First-principles data

DFT (r2SCAN) run on Y4ScRu5 (space group P4/mmm) finished: volume-normalised absorption cross-section of a small spherical particle in water over 400–700 nm = 19 μm²/μm³, volume-normalised absorption cross-section of a small spherical particle in water over 700–1350 nm = 8.7 μm²/μm³
r2SCAN+SOC run on Li7VAs4 (space group C2/c) finished: SOC-induced valence-band spin splitting = 0.00 meV, spin-splitting coefficient αVB = 0.00 eV Å, conduction-electron spin splitting = 0.00 meV, spin-splitting coefficient α for conduction electrons = 0.00 eV Å
r2SCAN+rVV10 run on Tl2SnTeSe5 (space group Cmc21) finished: principal EFG component Vzz at the Sn site = -8.76 ×10²¹ V/m², electric field gradient asymmetry η at the tin nucleus = 0.44, principal EFG component Vzz at the Te site = -15.6 ×10²¹ V/m², electric field gradient asymmetry η at the tellurium nucleus = 0.27
r2SCAN+U run on FePaGe2O8 (space group I-4m2) finished: occupation n_3d per Fe atom = 5.6, barycentre of the filled part of the Fe 3d band referenced to the valence band edge Ev = -6.06 eV, occupation n_6d per Pa atom = 1.5, barycentre of the filled part of the Pa 6d band referenced to the valence band edge Ev = -3.33 eV, occupation n_5f per Pa atom = 1.4, barycentre of the filled part of the Pa 5f band referenced to the valence band edge Ev = -2.04 eV